First-principles data

| Crystal | Space group | System | Method | Atomic volume [Å³/atom] |
|---|---|---|---|---|
| tetragonal Zn3S2Te | #119 | (001)-plane biaxial strain: +1.2% | PET-OMat-S (machine-learned potential) | 23.3 |